At the transition-state theory on HSE06-D3(BJ)//r2SCAN+rVV10 level, tetrakis(dimethylamido)hafnium adsorbed on a full inhibitor layer of butanoic acid (bound by nPrCOOH + OH* → C4H7O2* + H2O; 5.0 per nm²) on amorphous HfO2 with 6.7 OH per nm² (1.19 nm² cell) (remark: not checked against measurements; one patch of a glass that a learned potential made; with estimated vibrations) shows a common logarithm of k_des in s⁻¹ for the molecularly adsorbed species leaving intact at 150 °C of 11.8.
According to transition-state theory on r2SCAN+rVV10, the reaction [C6H6N]* + Ta(NtBu)(NMe2)3 → NMe2* + [C6H6N]Ta(NtBu)(NMe2)2 (Ta(NtBu)(NMe2)3 = (tert-butylimido)tris(dimethylamido)tantalum) at a full inhibitor layer of aniline (bound by aniline → C6H6N* + ½ H2; 5.4 per nm²) on clean (111) surface of copper (10 Pa gas pressure, 1.48 nm² cell) (remark: not checked against measurements; a surface atom is drawn up, over an unknown barrier; an inhibitor lifts off the surface, over an unknown barrier; from a constrained structure, not a true saddle; the products lie above the transition state; with estimated vibrations) has an activation energy for reaction out of the adsorbed state from the Arrhenius equation at 250 °C of 1.97 eV, a log10 of the frequency factor for reaction of the adsorbed molecule in s⁻¹ at 250 °C of 11.1, a log10 of the surface reaction rate constant relative to the adsorbed state, k in s⁻¹, T = 250 °C of -7.9, a log10 of the backward rate constant (s⁻¹) at 250 °C of 8.2 and a base-10 logarithm of the reactive sticking coefficient, 250 °C of -23.2.
At the transition-state theory on optB88-vdW//r2SCAN+rVV10 level, HfCl4 adsorbed on a full inhibitor layer of butyl(dimethylamino)dimethylsilane (bound by SiMe2(nBu)(NMe2) → SiC8H20N* + ½ H2; 1.9 per nm²), less one molecule per cell, on clean (0001) surface of ruthenium (cell footprint 1.57 nm²) (remark: not checked against measurements; with estimated vibrations) shows an Arrhenius E_des for intact molecular desorption at 250 °C of 2.86 eV, a common logarithm of k_des in s⁻¹ for the molecularly adsorbed species leaving intact at 150 °C of -16.5, a common logarithm of k_des in s⁻¹ for the molecularly adsorbed species leaving intact at 250 °C of -10.0 and a common logarithm of k_des in s⁻¹ for the molecularly adsorbed species leaving intact at 350 °C of -5.5.
At the transition-state theory on rev-vdW-DF2//r2SCAN+rVV10 level, trimethylindium adsorbed on a full inhibitor layer of aniline (bound by aniline → C6H6N* + ½ H2; 4.5 per nm²), less one molecule per cell, on clean TiN(100) surface (cell footprint 1.78 nm²) (remark: not checked against measurements; with estimated vibrations) shows an Arrhenius E_des for intact molecular desorption at 250 °C of 0.78 eV, a common logarithm of k_des in s⁻¹ for the molecularly adsorbed species leaving intact at 150 °C of 9.0, a common logarithm of k_des in s⁻¹ for the molecularly adsorbed species leaving intact at 250 °C of 10.8 and a common logarithm of k_des in s⁻¹ for the molecularly adsorbed species leaving intact at 350 °C of 12.0.